DFT results

Crystal & Symmetry & Case & Theory & Remark & Result \\
\hline
epsilon-gallium(II) selenide & - & indium atom occupying a selenium lattice site (InSe) (site 2 of 2), 1 out of 16 & PET-OMat-S (machine-learned potential) & doubtful: it includes the strain energy of another functional's geometry & substitution energy 2.9 eV \\
magnesium orthosilicate (Mg2SiO4) & P-3m1 & iridium atom occupying a magnesium lattice site (IrMg) (site 1 of 2), 1 out of 12 & MS2 & - & net spin magnetisation per cell 1 μ_B; largest on-site spin moment 0.804 μ_B \\